Computed values

MACE-MPA-0 (machine-learned potential) predicts that SnGeSi2O8 (space group P3) has a formation energy of -2.28 eV/atom. PBE predicts that SrCdOsO4 (strontium cadmium osmium oxide) (space group I4mm) (remark: doubtful: it includes the strain energy of another functional's geometry) has a formation energy of -1.50 eV/atom.